Simulation summary

1. CuSiTa (space group Pnma): r2SCAN mean atomic volume 14 Å³/atom